Computed values

Within r²SCAN+SOC, monoclinic Hg2In2ZrCl6 [C2/m, #12] is found to have a valence spin splitting of 0.00 meV, a valence spin splitting coefficient α of 0.00 eV Å, a conduction spin splitting of 0.00 meV and a conduction spin splitting coefficient α of 0.00 eV Å.
Within DFT-r2SCAN, Sr2BiRuO6 [P21/c] is found to have a hole mass (at 11° from a) of 0.32 m_e, a hole mass (along b) of 0.96 m_e and a hole mass (at 11° from the normal to the ab plane) of 1.2 m_e.
Na2ZrGeO5 [P21/c] was studied in DFT-HSE06, where its calculated least direct gap equals 5.22 eV and its calculated band gap with spin-orbit coupling equals 5.22 eV.
Within DFT-r2SCAN, monoclinic Ni2IrZn8 [C2/m, #12] is found to have an elastic constant (C11) of 201 GPa, an elastic constant (C12) of 125 GPa, an elastic constant (C13) of 70.5 GPa, an elastic constant (C22) of 192 GPa, an elastic constant (C23) of 108 GPa and an elastic constant (C33) of 260 GPa.
Within DFT-r2SCAN, Ca2Co2GeN [Immm] is found to have a bulk modulus of 85 GPa.
Within DFT-r2SCAN, orthorhombic SrCu2In5 [Immm, #71] is found to have an interband ε2 (0.5 eV) of 47, an interband ε2 (0.75 eV) of 53, an interband ε2 (1 eV) of 43, an interband ε2 (1.25 eV) of 53, an interband ε2 (1.5 eV) of 45 and an interband ε2 (2 eV) of 29.
orthorhombic Mn5Fe3 [Cmmm, #65] was studied in DFT-r2SCAN, where its electrons per atom (filled shells, Mn 3d) equals 5.7, its band centre from the Fermi level (filled shells, Mn 3d) equals -3.17 eV, its electrons per atom (filled shells, Fe 3d) equals 6.8 and its band centre from the Fermi level (filled shells, Fe 3d) equals -2.35 eV.
Within DFT-r2SCAN, hexagonal TbCd2 [P6/mmm, #191] is found to have an absorption of a small sphere in water (400 to 700 nm) of 21 μm²/μm³ and an absorption of a small sphere in water (700 to 1350 nm) of 6.6 μm²/μm³.